Simulation summary

Compound	Symmetry	Case	Method	Remark	Work function [eV]
(1 0 0)-oriented Ta8Nb3 surface	#12	7.7 Å film	DFT-HSE06	-	3.84
AgIn5	-	(010) slab, about 13 Å thick	DFT-HSE06	doubtful	4.23
(10-11)-oriented PdCu2Sn4 surface	#166	3.7 Å film	DFT (LDA)	-	4.51
Nb2W	-	(001) slab, about 10 Å thick	DFT-PBEsol	-	3.92
IrSnTe4	C2/m	(010) surface, 4.1 Å film	DFT-PBEsol	-	4.44
(11-20)-oriented MoRu4Co surface	#187	4.0 Å film	DFT-PBEsol	-	4.42
(1 0 0)-oriented Y3Ir surface	#62	7.2 Å film	DFT-r2SCAN	-	3.00
(11-20)-oriented Y2SnN surface	#166	3.5 Å film	DFT-PBEsol	-	2.75
VWFe2	-	(110) slab, about 8 Å thick, with Ni for the outermost Fe	DFT-PBEsol	-	4.43
PtZn3	Pmmn	(100) surface, 4.4 Å film	r²SCAN+SOC	-	4.48
(1 0 0)-oriented MgPtGa3 surface	#107	3.8 Å film	DFT-PBEsol	doubtful	3.67
L12 Ni3Sn	Pm-3m	(111) surface, 4.2 Å film	DFT-PBEsol	-	4.74
PtPdNi2	-	(11-20) slab, about 8 Å thick, with Zn for the outermost Pd	DFT-HSE06	doubtful	4.20
Mn2SSe2	R-3m	sheet, 1 layer	DFT (LDA)	-	5.34
MoRuGe	P-6m2	(11-20) surface, 8.4 Å film	rev-vdW-DF2	-	4.79
(0 0 1)-oriented YCu4P2 surface	#136	7.5 Å film	DFT-r2SCAN	-	3.83
(10-10)-oriented Mg3RhAg2 surface	#164	7.8 Å film	DFT-PBEsol	-	3.87
Ti5Si	Cmmm	(100) surface, 9.8 Å film	DFT-r2SCAN	-	3.92
(11-20)-oriented Y2AsSb surface	#194	8.3 Å film	DFT-PBEsol	-	3.83
(11-20)-oriented Ru2Rh2Co3 surface	#160	5.2 Å film	vdW-DF2	-	4.95
BaRhIn2	Cmcm	(001) surface, 4.0 Å film	rMS-RPBEl	-	3.08
(1 0 0)-oriented Ca4Zn3In surface	#139	7.8 Å film	DFT-PBEsol	-	3.30
(1 1 0)-oriented Ca2YAg surface	#99	7.7 Å film	optB88-vdW	-	2.89
(10-10)-oriented CoAl6Ge2 surface	#189	11.5 Å film	r²SCAN+rVV10	-	4.01